Calculated properties

- Cd₃PbRh₄ (Im3̄m, cubic): GGA-PBEsol net spin moment 0.00 μB/atom
- zinc selenite (Pnma, orthorhombic): r2SCAN+rVV10 modulus of rigidity (G) 50 GPa, E 131 GPa
- lanthanum monotelluride (P6̄m2, hexagonal): GGA-PBEsol modulus of rigidity (G) 28 GPa, E 72 GPa
- KSbSe2 (Cc), (010) surface: r2SCAN+rVV10 ionization potential (IP) 4.93 eV
- Rb2BrCl5 (R-3m), (02-21) surface: r2SCAN+rVV10 surface energy 0.27 J/m²
- K3C4S (R-3m), (0001) surface: GGA-PBEsol WF 2.66 eV
- Rb3KGa4O8 (P21/c): HSE computed minimum direct band gap 4.97 eV
- (1 1 2)-oriented AgF₅Mg surface (Imma, orthorhombic): r²SCAN (remark: may be polar) surface energy 0.40 J/m²